Calculated properties

We ran DFT (r2SCAN) on the dihafnium sulfide(10$\bar{1}$1) surface (#194) (8.4 Å film) and found that its specific surface energy is 2.0 J/m^2.
When the hexagonal tantalum diboride(10$\bar{1}$1) surface (12.4 Å film) is calculated with PET-OMat-S (machine-learned potential), the specific surface energy is 1.6 J/m^2.
When the (100) surface of TiPd2Sn (I4/mmm) (4.3 Å film) is calculated with rev-vdW-DF2 (remark: doubtful: it includes the strain energy of another functional's geometry), the specific surface energy is 1.4 J/m^2.
We ran SevenNet-l3i5 (machine-learned potential) on the (100) surface of W2Mo9 (C2/m) (9.6 Å film) and found that its specific surface energy is 3.3 J/m^2.
When the Mg$_2$SrAs$_2$(11$\bar{2}$0) surface (#164) (8.8 Å film) is calculated with vdW-DF-cx (remark: doubtful: it includes the strain energy of another functional's geometry), the specific surface energy is 1.0 J/m^2.
When the ordered InSe$_{0.5}$S$_{0.5}$(100) surface (#10) (18.5 Å film) is calculated with HSE03+SOC (remark: doubtful: it includes the strain energy of another functional's geometry), the specific surface energy is 0.7 J/m^2.
When the (110) surface of Zr5Zn (P4/mmm) (8.9 Å film) is calculated with hybrid DFT (HSE06) (remark: doubtful: it includes the strain energy of another functional's geometry), the specific surface energy is 1.6 J/m^2.
When the Al$_2$GaInP$_2$Sb$_2$(010) surface (#8) (8.3 Å film) is calculated with PET-OMAD-S (machine-learned potential), the specific surface energy is 0.5 J/m^2.
We ran hybrid DFT (HSE06) on the (100) surface of Cs3H2F (I4/mmm) (4.3 Å film) and found that its specific surface energy is 0.2 J/m^2.
We ran r²SCAN+rVV10 on the (010) surface of FePt3Ni4 (Immm) (9.4 Å film) (remark: doubtful: it includes the strain energy of another functional's geometry) and found that its specific surface energy is 2.7 J/m^2.
When the (110) surface of Co2PdAl3 (P4/mmm) (7.9 Å film) is calculated with DFT (r2SCAN), the specific surface energy is 1.9 J/m^2.
We ran N12 on the trirutile lithium hexafluorogermanate(100) surface (9.2 Å film) (remark: doubtful: it includes the strain energy of another functional's geometry) and found that its specific surface energy is 0.8 J/m^2.
When the TlThTe$_2$Br(010) surface (#11) (6.7 Å film) is calculated with hybrid DFT (HSE06), the specific surface energy is 0.3 J/m^2.
We ran DFT (PBEsol) on the PtRhGe(110) surface (#216) (10.1 Å film) and found that its specific surface energy is 1.8 J/m^2.
We ran DFT (r2SCAN) on the RhTi$_2$(001) surface (#139) (4.8 Å film) and found that its specific surface energy is 2.7 J/m^2.
When the (10-11) surface of MnSn (P6/mmm) (4.2 Å film) is calculated with DFT (PBEsol), the specific surface energy is 1.6 J/m^2.
When the (11-20) surface of TiNbNi2Zn2 (P-3m1) (8.5 Å film) is calculated with PET-OMat-S (machine-learned potential), the specific surface energy is 1.9 J/m^2.
When the Bi$_2$Ba$_4$S(100) surface (#12) (12.3 Å film) is calculated with r²SCAN+SOC (remark: doubtful: it includes the strain energy of another functional's geometry), the specific surface energy is 0.6 J/m^2.
We ran DFT (PBEsol) on the GaCsH$_4$(100) surface (#62) (9.9 Å film) (remark: doubtful: the cells may differ in a second way, such as a distortion that only some of them made, so their differences needn't come from the stated change) and found that its specific surface energy is 0.1 J/m^2.
We ran DFT (LDA) on the InCuY(10$\bar{1}$0) surface (#189) (12.9 Å film) (remark: doubtful: it includes the strain energy of another functional's geometry) and found that its specific surface energy is 1.6 J/m^2.
When the AlPt$_5$(110) surface (#123) (5.9 Å film) is calculated with DFT (PBEsol), the specific surface energy is 2.1 J/m^2.
We ran DFT (PBEsol) on the WV$_8$(101) surface (#139) (8.5 Å film) and found that its specific surface energy is 3.0 J/m^2.
When the Zn$_2$BeTe$_3$(11$\bar{2}$0) surface (#156) (4.2 Å film) is calculated with DFT (r2SCAN), the specific surface energy is 0.3 J/m^2.
When the calcium pyrotantalate(110) surface (#12) (16.3 Å film) is calculated with optB86b-vdW (remark: doubtful: it includes the strain energy of another functional's geometry), the specific surface energy is 0.9 J/m^2.
We ran MACE-MPA-0 (machine-learned potential) on the Mg$_2$GeSi$_2$O$_8$(001) surface (#12) (15.2 Å film) and found that its specific surface energy is 1.3 J/m^2.
We ran vdW-DF on the GaSc$_3$(0001) surface (#194) (9.8 Å film) (remark: doubtful: it includes the strain energy of another functional's geometry) and found that its specific surface energy is 1.2 J/m^2.
We ran TM on the AlGa$_2$B$_2$As$_5$(010) surface (#8) (7.4 Å film) (remark: doubtful: it includes the strain energy of another functional's geometry) and found that its specific surface energy is 0.8 J/m^2.
We ran vdW-DF2 on the (100) surface of BaRuP (P4/nmm) (4.0 Å film) and found that its specific surface energy is 0.8 J/m^2.
When the ZnLaAsN(11$\bar{2}$0) surface (#160) (5.9 Å film) is calculated with PET-OMat-S (machine-learned potential), the specific surface energy is 0.7 J/m^2.
We ran r²SCAN+SOC on the ScCaSe$_2$(10$\bar{1}$0) surface (#166) (5.7 Å film) (remark: doubtful: it includes the strain energy of another functional's geometry) and found that its specific surface energy is 1.1 J/m^2.
We ran hybrid DFT (HSE06) on the PtRh$_4$(110) surface (#87) (8.5 Å film) (remark: doubtful: it includes the strain energy of another functional's geometry) and found that its specific surface energy is 2.7 J/m^2.
When the Pt$_2$Fe(101) surface (#139) (13.2 Å film) is calculated with rVV10 (remark: doubtful: it includes the strain energy of another functional's geometry), the specific surface energy is 2.1 J/m^2.